DFT results

Within SevenNet-0 (machine-learned potential), orthorhombic LaYMo$_2$N$_6$ [Amm2] (biaxially strained by -0.75% in the (010) plane) is found to have a volume of 15 Å^3/atom.

Within HSE12s, cubic CdLa$_3$O [Pm-3m] is found to have a volume of 26 Å^3/atom.